Calculated properties

Compound & Symmetry & System & Theory & Vacuum work function [eV] \\
\hline
NbTe4 & P4/mcc & (210) surface & r2SCAN+rVV10 & 4.21 \\
ScNi$_4$As$_2$ & P4$_2$/mnm, no. 136 & (201)-oriented surface, spin polarization neglected & r2SCAN meta-GGA & 4.45 \\
YbGeF$_6$ & R$\bar{3}$, no. 148 & (01$\bar{1}$5)-oriented surface & r2SCAN meta-GGA & 5.29 \\
Ti$_4$ZnN$_2$ & Cmcm, no. 63 & (130)-oriented surface & r2SCAN meta-GGA & 3.80 \\
SrCu2MnN2 & P4/nmm & (103) surface & r2SCAN meta-GGA & 3.50 \\
AcSi$_2$ & P6/mmm, no. 191 & (11$\bar{2}$0)-oriented surface & DFT (PBEsol) & 3.38 \\
KW$_3$Te$_3$ & P6$_3$/m, no. 176 & (21$\bar{3}$0)-oriented surface & r2SCAN+rVV10 & 3.51 \\
Sc3C2 & C2/m & (310) surface & r2SCAN meta-GGA & 3.37 \\